Calculated properties

Calculations on the etch step *MoCl3 + *Cl → MoCl4(g) (the Mo is an adatom, and takes Cl from the terrace) on (110) surface of molybdenum carrying 0.9 Cl per nm² on the terrace (1.12 nm² supercell) with rev-vdW-DF2//r²SCAN+rVV10 (remark: not checked against measurements; the initial surface has a lower form) yield a reaction energy (to the adsorbed product in its lowest form found) of 0.18 eV.
With optB88-vdW//rev-vdW-DF2, we obtain for the surface reaction C5H4(C2H5)* + O* → cyclo[C(CHCH3)CHCHCHCH]* + OH* on the (10-11) facet of Ru (remark: not checked against measurements) a reaction energy (each species adsorbed separately) of -0.01 eV.
With optB88-vdW//r²SCAN+rVV10, we obtain for the reaction O-H* + HfCp2Cl2 → O-Hf(C5H5)2Cl* + HCl (HfCp2Cl2 = dichlorobis(cyclopentadienyl)hafnium) at a full inhibitor layer of acetic acid (bound by AcOH + OH* → C2H3O2* + H2O; 3.4 per nm²), less one molecule per cell, on OH-terminated amorphous SiO2 (4.1 OH nm⁻²) (surface cell area 1.45 nm²) (remark: not checked against measurements; one patch of a glass that a learned potential made; the separated products may be too high; the slab has a lower form) a reaction energy (from the separated reactants to the separated products) of -0.33 eV.